Computed values

## LaCo5 (P6/mmm), on the lattice of LaPt5
DFT-PBEsol results
remark: doubtful
electronic density of states near the Fermi level (within about 0.2 eV): 2.019 states/eV per atom

## Ti2CN (R-3m, No. 166)
DFT-PBEsol results
electronic density of states near the Fermi level (within about 0.2 eV): 0.331 states/eV per atom